Computed values

bare AlN(10-10), band of the antisymmetric C-H stretch of CH3 bonded to N (4 modes per cell) at the reacting site after the step SiMe3(NMe2) → SiMe3* + NMe2*, 0.9 nm² cell by rev-vdW-DF2 (remark: not checked against measurements; the product may have lower forms) -> IR intensity per cell with the field normal to the surface 88 km/mol
rock salt Al0.67Sc0.33N with Gd on 16.7% of the cation sites, stress-free, one quasi-random Al24Sc16Gd8N48 cell by r2SCAN (remark: not checked against measurements) -> a-axis lattice constant 4.424 Å
wurtzite Al₀.₈₃Sc₀.₁₇N alloyed with In at 12.5% of the cation sites, fully relaxed, single Al₃₄Sc₈In₆N₄₈ SQS, single domain by r2SCAN+rVV10 -> clamped-ion e33 -0.56 C/m², internal-strain contribution to the piezoelectric constant e33 2.35 C/m², frozen-ion elastic constant C33 399 GPa
alpha-quartz silicon dioxide, point defect Ga_{Si}, at the chemical-potential limit giving the lowest formation energy, Δμ(Ga) = -3.57 eV, Δμ(Si) = -6.86 eV (elemental references) by r2SCAN with HSE06 band edges (remark: not converged with the cell's size; an unsure finite-size correction; not checked against measurements) -> E_form at the VBM (q = -3) 20.50 eV
gas-phase dissociative electron attachment e⁻ + GaMe2(CH2tBu) → GaMe2 + CH2tBu⁻ by B2GP-PLYP-D3(BJ)//ωB97X-D3(BJ) (remark: not checked against measurements) -> thermochemical threshold at 0 K 3.07 eV
W(110) (clean surface), MoO2Cl2 adsorbed on a full inhibitor layer of butylphosphonic acid (bound by BuPO3H2 → PC4H10O3* + ½ H2; 5.4 per nm²), less one molecule per cell,, A = 1.48 nm² per cell by transition-state theory on rev-vdW-DF2//r2SCAN+rVV10 (remark: not checked against measurements; it binds more strongly between the inhibitors; the adsorbed precursor is ionized, so this holds only at about one per cell; the reference layer relaxed to a lower form; with estimated vibrations) -> Arrhenius parameter E_a of molecular desorption at 400 °C 1.01 eV, log10 of the molecular desorption rate constant in s⁻¹ at 250 °C 6.6, log10 of the molecular desorption rate constant in s⁻¹ at 400 °C 8.8, log10 of the molecular desorption rate constant in s⁻¹ at 550 °C 10.2
aqueous cleavage of the B-O bond of B(OH)2-OSi(OH)3 (a cluster model of borosilicate glass) by HF2⁻ with NH4⁺, with 3 extra water molecules treated explicitly, 1 mol L⁻¹ preassembled etchant, via an associative pathway by B3LYP-D4/C-PCM (remark: this method missed its lab check) -> free energy difference at 25 °C between the two points that fix the ωB97M-V barrier (upper minus lower) 28.5 kJ/mol
Ru(0001) (clean surface), reaction [C5H14NSi]* + Hf(OtBu)4 → OtBu* + [C5H14NSi]Hf(OtBu)3* (Hf(OtBu)4 = tetrakis(tert-butoxo)hafnium) at a full inhibitor layer of (dimethylamino)trimethylsilane (bound by SiMe3(NMe2) → SiC5H14N* + ½ H2; 1.9 per nm²), less one molecule per cell,, surface cell area 1.57 nm², p = 10 Pa by transition-state theory on rev-vdW-DF2//r2SCAN+rVV10 (remark: not checked against measurements; from a constrained structure, not a true saddle; with estimated vibrations) -> log10 of the forward rate constant from the adsorbed state (s⁻¹) at 250 °C -14.7
reaction of [TiO(H₂O)₅]²⁺ with C₅H₈O₂ in water to give [Ti(C₅H₇O₂)(OH)(H₂O)₃]²⁺ and 2 H₂O, ligand, in any protonation state: acetylacetonate by DLPNO-CCSD(T)/CBS//B3LYP-D4 plus ωB97M-V/SMD solvation with no outer waters (remark: not checked against measurements, and ωB97M-V/SMD's mean absolute error on binding constants is 8.1 log units) -> log K_eq at 25 °C -5.8
CH₃CHCH(a) → CH₂CHCH(a) + H(a) on the Cu(111) facet by harmonic transition-state theory on RPBE//rev-vdW-DF2 -> base-10 logarithm of the forward reaction rate constant in s⁻¹ at 200 °C -1.1, base-10 logarithm of the forward reaction rate constant in s⁻¹ at 300 °C 1.2, base-10 logarithm of the forward reaction rate constant in s⁻¹ at 400 °C 2.9, log10 of the reverse reaction rate per site in s⁻¹ at unit coverages and 300 °C 7.8
polar orthorhombic (Pca21) ZrO₂ with Y on 6.25% of the cation sites and Nb on 6.25% of the cation sites, mechanically free, single SQS configuration Zr₂₈Y₂Nb₂O₆₄, uniform polarization flip, spacer layers turn polar and polar layers turn into spacers by r2SCAN+rVV10 (remark: not checked against measurements) -> energy barrier to polarisation reversal, ΔE_b 33.2 meV per formula unit, total energy change on polarization reversal with the dopant configuration frozen -1.5 meV per formula unit, P_s along c (ΔP/2) 53.3 μC/cm2
amorphous indium gallium zinc oxide with an atomic ratio of In:Ga:Zn = 2:1:1, O atom (bonded to 2 In and 1 Ga; 2.68 Å from the defect) at interstitial H (charge -1; as H on metal; nearest metals Zn at 1.6 Å, In at 2.0 Å, In at 2.4 Å, Zn at 2.8 Å and Ga at 3.7 Å) by r2SCAN (remark: such values missed their lab check; a learned potential made the glass; usually not the lowest form at this charge; includes a lasting rearrangement of the glass) -> C_Q (e²qQ/h) of ¹⁷O 5.37 MHz, electric-field-gradient (EFG) asymmetry η 0.27
porous organosilicate glass (SiCOH) with two methyl groups to three Si (modelled as Si27C18O45H54), reaction Si-O + HF → Si-F + H-O of one molecule with one Si-O bond, at one 1.63 Å bond picked for a low product, with the attacked Si bonded to 3 O and 1 C, and the leaving O to 2 Si at an angle of 138° to the bond by PBE0-D3(BJ) on r2SCAN+rVV10 geometries (remark: the glass is a bond-switching model) -> calculated band gap at Γ of the host cell before the molecule is added 7.82 eV, calculated band gap E_g of the simulation cell (Γ point, pre-reactive complex) 7.80 eV, calculated E_g (supercell, Γ, product state) 7.82 eV
free-standing defect-free graphene with one Al adatom, at 4% biaxial tensile strain by rev-vdW-DF2 on r2SCAN+rVV10 geometries (remark: not checked against measurements) -> activation energy for penetration of the sheet from the site where it lands 7.47 eV
NiSi (Pnma), randomly placed Ge atoms on Si sites, 12.0 per 100 lattice sites, or 24% of the Si sites by LDA on PBEsol geometries -> N(E_F) 0.28 states/(eV atom)
the aqueous reaction HF + Si(OH)3(OSiF(OSi(OH)3)2) → Si(OH)4 + Si(OH)3(OSiF2(OSi(OH)3)), undissociated molecules at 1 mol/L in pure water, no explicit solvent by PBE0-D3(BJ)/SMD//B3LYP-D4 (remark: checked against only a few measurements; the continuum hydrates HF too weakly) -> free energy of reaction ΔG_r (T = 25 °C) -9.4 kJ/mol
wurtzite ZnO with Be on 50% of the cation sites, stress-free, one quasi-random Zn24Be24O48 cell by r2SCAN+rVV10 -> cell volume normalised by the number of cation sites 18.12 Å3, c/a axial ratio 1.615, mean u parameter 0.3794
A-type lanthana, Al_{La}-F_{O}, charge-state-specific ground-state geometry by HSE06 (remark: not checked against measurements) -> transition level ε(1+/0) measured from the VBM 4.71 eV, dε(+1/0)/dP, referenced to the VBM 10 meV/GPa, pressure coefficient of the energy separation from the (+1/0) level up to the CBM -5 meV/GPa
tetragonal (P42/nmc) ZrO2 with Ga on 6.25% of the cation sites and compensating vacancies on 1.56% of the O sites, clamped to the polar phase's (111) plane at +3% biaxial strain, in its own lowest orientation, one quasi-random Zr30Ga2O63 cell by r2SCAN+rVV10 (remark: the tetragonal cell is distorted, and is tetragonal only on average) -> average Bader charge of Ga 1.98 e, average Bader charge of Zr 2.69 e, average Bader charge of O -1.34 e
fragmentation of surface-bound MoO(NH₂)Cl into surface-bound MoOCl and NH₂ on the (001) face of beta-Mo₂N terminated by molybdenum and nitrogen by RPBE//rev-vdW-DF2 -> barrier height from the adsorbed reactant to the transition state 0.62 eV
polar orthorhombic (Pca21) ZrO2 with Dy on 12.5% of the cation sites and compensating vacancies on 3.12% of the O sites, stress-free, one quasi-random Zr28Dy4O62 cell by HSE06 (remark: not checked against measurements; a more distorted form of the stress-free polar phase is lower) -> mean electronic dielectric constant 4.52
gas-phase reaction Al(C2H5)2Cp → Al(C2H5)2 + Cp by optB88-vdW//PBE0-D3(BJ) (remark: not checked against measurements) -> ΔH_rxn at 298 K 310.5 kJ/mol
single Sc adatom on a free-standing pristine 1H-WS₂ monolayer by RPBE on r2SCAN+rVV10 geometries (remark: the same calculation in r2SCAN+rVV10 missed its lab check) -> E_bind at the most favourable binding site, free-atom reference, positive when bound 1.18 eV, transition-state energy for penetration relative to the free atom 3.17 eV
Sn substituting for Ga, with H added, near the a-HfO₂/a-InGa₃Zn₂O₈ interface, d_int = 1.4 Å (in a-InGa₃Zn₂O₈, from interface #1) by r2SCAN (remark: one site in one model; includes a wider rearrangement of the stack; the passivant doesn't stay bonded at the defect; not checked against measurements) -> energy required to remove the H atom to a free atom, with the Fermi level at the VBM of amorphous InGa₃Zn₂O₈ 5.66 eV, energy gain on capture of a free H atom (positive if bound), Fermi level at the centre of the a-InGa₃Zn₂O₈ gap 4.80 eV, E_bind of H (isolated-atom reference, positive = stable against loss of the atom), E_F at the amorphous InGa₃Zn₂O₈ CBM 3.95 eV
bare Rh(111) slab, surface Rh atom (bonded to 9 Rh, and to Cl and Ta of the adsorbate; 0.2 Å above the adsorbate-free surface's top heavy atom; one of 2 alike) beside intact adsorbed TaCl5, 1.01 nm⁻² coverage by r2SCAN on r2SCAN+rVV10 geometries -> Bader effective charge of rhodium in the ground state -0.03 e, Bader charge on core-ionised Rh, counting the hole's positive charge -0.13 e
IrAl (Pm3̄m, cubic), point defect Nᵢ, at 1 bar N₂, assuming no compound formation by r2SCAN+rVV10 on rescaled r2SCAN geometries (remark: not checked against measurements; the real crystal is probably full of vacancies, unlike this ideal one) -> log₁₀ c_eq (dissolved N atoms per host atom, T = 100 °C) -47.8, log₁₀ c_eq (dissolved N atoms per host atom, T = 400 °C) -28.1, log₁₀ c_eq (dissolved N atoms per host atom, T = 800 °C) -18.9
breaking of the Si–N bond by two molecules of aqueous HF in a Si(NH₂)₃-NH₂ cluster representing silicon nitride, associative route in 1 M pre-associated etchant with 3 extra explicit solvent waters, an alternative to the lowest-lying route located by r2SCAN-D4/SMD//B3LYP-D4 (remark: this method missed its lab check; ωB97M-V's Si-N barriers are far below those from measured etch rates) -> ΔG‡ at 25 °C (maximum rise in G from the reactants or any prior minimum) 42.8 kJ/mol
chlorine-passivated Si₀.₅Ge₀.₅(100)-2×1 surface with a single Cl bonded to every dimer atom, etch step (*Ge)(*Si)(*SiCl)GeCl + Cl2(g) → (*Si)(*SiCl)GeCl2 + *GeCl (Cl2 breaking the Ge-Ge back bond), at the Ge that starts bonded to Cl at 2.16, Si at 2.40, Si at 2.47 and Ge at 2.44 Å, whose 2.44 Å bond breaks, 1.22 nm² cell by HSE06-D3(BJ)//r2SCAN+rVV10 (remark: r2SCAN+rVV10 missed its lab check on barriers; a lower path may exist; one random arrangement of the alloy) -> activation barrier relative to the adsorbed reactants 1.60 eV, transition-state energy relative to the separated reactants 1.40 eV, reverse activation energy 2.60 eV, effective barrier (largest energy rise from an earlier to a later state along the pathway) 1.60 eV
initially bare Ge(100), with buckled dimers (p(2×2)), after adsorbing 4.7 Cl per nm², reaction Cl(g) → Cl(surface), 1.28 nm² cell by r2SCAN+rVV10 (remark: this method missed its lab check on metals) -> mean ΔE_rxn from zero up to this coverage -3.56 eV
hydroxylated bixbyite In₂O₃(111) with a bridging OH coverage of 3.4 per nm², in which 2.3 OH per nm² have been replaced by Cl, reaction OH(surface) + HCl(g) → Cl(surface) + H2O(g), surface area of 1.78 nm² per cell by RPBE//r2SCAN+rVV10 (remark: not checked against measurements) -> mean ΔE_rxn from zero up to this coverage -0.74 eV, coverage-averaged reaction energy, 1.1 nm⁻² → this coverage -0.61 eV
gas-phase reaction e + Co(SiCl₃)(CO) → SiCl₃⁺ + Co(CO) + 2e by B2GP-PLYP-D3(BJ)//ωB97X-D3(BJ) (remark: not checked against measurements) -> thermochemical threshold at 0 K 11.06 eV
single Li atom on free-standing monolayer 1H-WS₂ with a single W vacancy by r2SCAN+rVV10 (remark: this method missed its lab check) -> E_bind at the most favourable binding site, free-atom reference, positive when bound 4.37 eV, transition-state energy for penetration relative to the free atom -3.62 eV, E_f at the lowest-energy site (μ_Li = bulk Li) -2.75 eV, E_f of the penetration transition state (μ_Li = bulk Li) -2.00 eV, lowest-energy-site energy with respect to an adatom on the pristine monolayer -2.92 eV, energy change from an adatom on the pristine sheet to the transition state for crossing the sheet -2.18 eV